Formula	Space group	Case	Theory	Remark	Result
monoclinic hafnium oxide	P2₁/c	H–Ti defect pair (Hᵢ–Ti_Hf), net magnetization 0 μB (q = -1), 1 μB (q = -2), metastable geometry for q = -1	r2SCAN	one charge is never the lowest (negative U); the pair isn't bound at some charges; the host also self-traps holes; such barriers missed their lab check, and real ones can be far lower	classical hole capture barrier at charge -2 from the configuration coordinate diagram 2.18 eV; activation barrier for capture of a hole at charge -2, Marcus model 1.77 eV
Sb at the bcc Mo Σ3(110) twist grain boundary	-	replacing Mo at the most compressed boundary site, coverage of one solute atom per 0.84 nm²	r2SCAN	this method missed its lab check	ΔE_seg (bulk Mo substitutional reference, negative = exothermic segregation) 0.09 eV